Simulation summary

Formula, Space group, System, Method, Remark, Binding energy of the complex (positive if association is favoured) [eV]
aluminum, "Fm-3m, No. 225", "substitutional Cu-Cu pair on Al sites, cell with 108 lattice sites, actual separation 2.89 Å, nominal site separation 2.82 Å, 4 mutual host neighbours", RPBE on rescaled r2SCAN geometries, the same calculation in r2SCAN missed its lab check on indium's pairs in Cu and Ag; may not be converged with the k-mesh, 0.044